DFT results

* Si substitution for Mo at the (103)[010] symmetric tilt GB in C11b-type MoSi2, areal concentration: one antisite defect in every 0.99 nm²: RPBE (remark: not checked against measurements) energy of the solute at its most stable segregation site minus that on a substitutional site in bulk MoSi2 -0.94 eV